{"compound": "RhPdSn", "space_group": "P6₃/mmc", "method": "r2SCAN meta-GGA", "plasma frequency [eV]": 4.80, "rms Fermi velocity [×10⁵ m/s]": 6.38, "resistivity times mean free path [×10⁻¹⁶ Ω m²]": 14.1, "lowest plasma frequency [eV]": 3.48, "highest plasma frequency [eV]": 5.34, "resistivity times mean free path along best axis [×10⁻¹⁶ Ω m²]": 11.6}
{"compound": "V₃AuN", "space_group": "Cmmm", "method": "r2SCAN meta-GGA", "mean Bader basin volume (V) [Å³]": 10.3, "mean Bader basin volume (Au) [Å³]": 23.0, "mean Bader basin volume (N) [Å³]": 9.7}
{"compound": "C₁₀H₉CuN₂O₈", "space_group": "P1̄", "method": "r²SCAN+rVV10", "field gradient Vzz (Cu) [×10²¹ V/m²]": 10.2, "field gradient's asymmetry (Cu)": 0.96, "quadrupole coupling size (Cu) [MHz]": 54.3, "highest NQR line (Cu) [MHz]": 31.1}
{"compound": "CrNiAs", "space_group": "P6̄2m", "method": "r2SCAN meta-GGA", "mean Bader basin volume (Cr) [Å³]": 10.9, "mean Bader basin volume (Ni) [Å³]": 12.0, "mean Bader basin volume (As) [Å³]": 17.6}
{"compound": "La₇Ru₄C₉", "space_group": "C2/m", "method": "r2SCAN meta-GGA", "volume [Å³ per atom]": 18.2}
{"compound": "Ba2CuAl", "space_group": "R3m", "method": "r²SCAN+rVV10", "mean Bader basin volume (Ba) [Å³]": 49.0, "mean Bader basin volume (Cu) [Å³]": 28.4, "mean Bader basin volume (Al) [Å³]": 27.4}
{"compound": "Sc2CuZn", "space_group": "P4/mmm", "method": "r2SCAN meta-GGA", "electrons per atom (filled shells, Sc 3d)": 2.0, "band centre from the Fermi level (filled shells, Sc 3d) [eV]": -1.73, "electrons per atom (filled shells, Cu 3d)": 9.7, "band centre from the Fermi level (filled shells, Cu 3d) [eV]": -3.25, "electrons per atom (filled shells, Zn 3d)": 9.9, "band centre from the Fermi level (filled shells, Zn 3d) [eV]": -7.32}
{"compound": "K₄Mg₂SnGe", "space_group": "Amm2", "method": "r2SCAN meta-GGA", "electrons per atom (filled shells, K 3p)": 6.0, "band centre from the valence band top (filled shells, K 3p) [eV]": -15.21, "electrons per atom (filled shells, Sn 5s)": 1.7, "band centre from the valence band top (filled shells, Sn 5s) [eV]": -6.53, "electrons per atom (filled shells, Sn 5p)": 4.1, "band centre from the valence band top (filled shells, Sn 5p) [eV]": -0.90}